β-silver telluride, (101)-oriented surface by RPBE => surface energy 0.1 J/m2
monoclinic LuWO4 (P2/c), (010)-oriented surface by r2SCAN+U+rVV10 => surface energy 1.2 J/m2
monoclinic titanium(IV) carbonate (P21/c) by r2SCAN, harmonic => lowest optical phonon at Γ (negative if imaginary) by r2SCAN 33 cm⁻¹, highest phonon at Γ without the LO shift by r2SCAN 1597 cm⁻¹, lowest phonon among the waves that double the cell (negative if imaginary) by r2SCAN 45 cm⁻¹, most imaginary phonon (negative, or 0 if there is none) by r2SCAN 0 cm⁻¹, top of the phonon spectrum by r2SCAN 1660 cm⁻¹, mean phonon frequency by r2SCAN 600 cm⁻¹
monoclinic CoNi3Ge4 (Pm) by DFT-PBEsol => bulk modulus 163 GPa
monoclinic In2SiI8 (C2/m) by r2SCAN+rVV10 => binding energy of a hydrogen-like donor 82.98 meV, orbital radius of a hydrogen-like donor 9.2 Å, static permittivity that screens a point charge 9.7
Li4Sn3O8 (R-3m) by DFT-r2SCAN => shear modulus 46 GPa, Young's modulus 119 GPa
orthorhombic Sr2ScO3 (Immm) by DFT-r2SCAN (remark: with most of the surface rearranged) => elongation of the equilibrium shape 1.02, flatness of the equilibrium shape 1.03, share of the equilibrium shape on its main form of face 58 %, mean surface energy of the equilibrium shape 0.314 J/m², formation energy of a 5 nm particle -2.871 eV per atom
monoclinic AgMg2InSe4 (Cm) by DFT-HSE06 => calculated least direct gap 1.16 eV, calculated band gap with spin-orbit coupling 1.14 eV